Computed values

formula	space group	system	theory	remark	result
Sr2Au6Ga3	R-3c, No. 167	r2SCAN-optimized geometry	LAK	-	average Fermi velocity 6.34 ×10⁵ m/s
free-standing HfO2 slab (parent phase: polar orthorhombic Pca21, orientation: (111), cation layers: 5)	-	polar along c, added F⁻/H⁺ ion pairs at 1 per 45 Å² cell, anion on the positive face and cation on the negative	r²SCAN+rVV10	not checked against measurements	mean bond length of oxygen with 4 cation neighbours on the positively polarised face 2.17 Å; mean Bader charge qB of μ_4-O at the surface on the positive side of the polarization -1.35 e